Computed values

## tetragonal Ga$_{5}$Mn$_{2}$ (space group P4/mbm)
PBEsol+DMFT results
largest local d moment surviving at long times in the paramagnet: 1.941 μ_B
largest equal-time local magnetic moment of any d shell: 2.611 μ_B

## rhombohedral TaCrC$_{2}$ (space group R-3m), Mn substituting for Cr (MnCr), 25% Mn
PBEsol+DMFT results
largest local d moment surviving at long times in the paramagnet: 1.611 μ_B
largest equal-time local magnetic moment of any d shell: 2.352 μ_B

## hexagonal RhMnAs (space group P6$_{3}$mc)
PBEsol+DMFT results
largest local d moment surviving at long times in the paramagnet: 3.460 μ_B
largest equal-time local magnetic moment of any d shell: 3.624 μ_B

## tetragonal ZnPdPtSc (space group I-4m2)
PBEsol+DMFT results
largest local d moment surviving at long times in the paramagnet: 0.016 μ_B
largest equal-time local magnetic moment of any d shell: 0.702 μ_B
effective mass enhancement: 1.005

## (110) cubic GaFeMn$_{2}$ surface (space group Fm-3m), 4.1 Å film
PBEsol+DMFT results
largest local d moment surviving at long times in the paramagnet: 3.255 μ_B
largest equal-time local magnetic moment of any d shell: 3.475 μ_B

## tetragonal Nb$_{4}$BaO$_{6}$ (space group P4/mmm)
PBEsol+DMFT results
largest local d moment surviving at long times in the paramagnet: 0.132 μ_B
largest equal-time local magnetic moment of any d shell: 1.544 μ_B

## W3Ni2N (space group P4132), neutral Ni vacancy, 24-atom cell
PBEsol+DMFT results
largest local d moment surviving at long times in the paramagnet: 0.072 μ_B
largest equal-time local magnetic moment of any d shell: 1.066 μ_B

## rhombohedral Pd$_{16}$ON$_{31}$ (space group R3)
PBEsol+DMFT results
largest local d moment surviving at long times in the paramagnet: 0.033 μ_B
largest equal-time local magnetic moment of any d shell: 0.977 μ_B